crystal; system; functional; remark; energy relative to the polar Pca21 film [meV per formula unit]
Nd:ZrO2 in the antipolar Pbca phase, 6.25 cation% Nd, with compensating V_O on 1.56% of O sites; epitaxially strained to the (111) plane of the polar phase at +2% biaxial strain, in its own lowest-energy orientation, single Zr30Nd2O63 SQS; DFT-LDA; not checked against measurements; -6.3
Sr:Hf0.5Zr0.5O2 in the antipolar Pbca phase, 3.12 cation% Sr, with compensating V_O on 1.56% of O sites; epitaxially strained to the (111) plane of the polar phase at +2% biaxial strain, in its own lowest-energy orientation, single Zr16Hf15SrO63 SQS; GGA-PBEsol; not checked against measurements; -4.2
vacancy-compensated Gd-doped HfO2 (monoclinic, P21/c) with 6.25% Gd on cation sites and 1.56% vacancies on O sites; epitaxially strained to the (111) plane of the polar phase at 0% biaxial strain, in its own lowest-energy orientation, single Hf30Gd2O63 SQS; DFT-LDA; "not checked against measurements; the monoclinic phase is strongly distorted"; 50.7
polar orthorhombic (Pca21) Hf0.5Zr0.5O2 with Er on 6.25% of the cation sites and compensating vacancies on 1.56% of the O sites; epitaxially strained to the (111) plane of the polar phase at -2% biaxial strain, in its own lowest-energy orientation, single Hf15Zr15Er2O63 SQS; GGA-PBEsol; not checked against measurements; -0.6
monoclinic HfO2 (P21/c) alloyed with Sn at 6.25% of the metal sites; epitaxially strained to the (001) plane of the polar phase at +2% biaxial strain, in its own lowest-energy orientation, single Hf30Sn2O64 SQS; HSE06 on r²SCAN+rVV10 geometries; not checked against measurements; -86.5
HfO2:La,Ta (6.25 and 6.25 cat%, respectively) in the monoclinic P21/c phase; epitaxially strained to the (001) plane of the polar phase at -2% biaxial strain, in its own lowest-energy orientation, single Hf28La2Ta2O64 SQS; GGA-PBEsol; not checked against measurements; -28.9
polar orthorhombic (Pca21) ZrO2 with La on 6.25% of the cation sites and compensating vacancies on 1.56% of the O sites; epitaxially strained to the (001) plane of the polar phase at +3% biaxial strain, in its own lowest-energy orientation, single Zr30La2O63 SQS; GGA-PBEsol; not checked against measurements; -22.1
cation-codoped polar orthorhombic Hf0.5Zr0.5O2 containing La (6.25% of cation sites) and Ta (6.25% of cation sites); epitaxially strained to the (001) plane of the polar phase at 0% biaxial strain, in its own lowest-energy orientation, single Hf14Zr14La2Ta2O64 SQS; DFT-LDA; not checked against measurements; 0.0
antipolar o-HfO2 (Pbca); pinned to the (101) surface mesh of the polar phase at +3% biaxial strain, own lowest-energy film orientation; HSE06 on r²SCAN+rVV10 geometries; not checked against measurements; 3.6
orthorhombic antipolar Hf0.5Zr0.5O2 (space group No. 61, Pbca) containing tin on 6.25% of its cation sites; epitaxially strained to the (001) plane of the polar phase at -2% biaxial strain, in its own lowest-energy orientation, single Hf15Zr15Sn2O64 SQS; DFT-LDA; not checked against measurements; -43.9
Ba:Hf0.5Zr0.5O2 in the antipolar Pbca phase, 3.12 cation% Ba, with compensating V_O on 1.56% of O sites; epitaxially strained to the (001) plane of the polar phase at -2% biaxial strain, in its own lowest-energy orientation, single Zr16Hf15BaO63 SQS; GGA-PBEsol; not checked against measurements; -42.7
Pca2₁ HfO2 with an uncompensated oxygen-vacancy concentration of 3.12% of the O sublattice; epitaxially constrained to the polar phase's +2% biaxially strained (001) plane, in its own most stable orientation, Hf32O62 cell; HSE06 on r²SCAN+rVV10 geometries; not checked against measurements; -7.5